{"compound": "P21/c La2SiO5(010) on Fdd2 PtF4(100), fit 3", "method": "r2SCAN+rVV10 with HSE06 band edges", "valence offset (film less substrate) [eV]": 0.521, "conduction offset (film less substrate) [eV]": 3.46}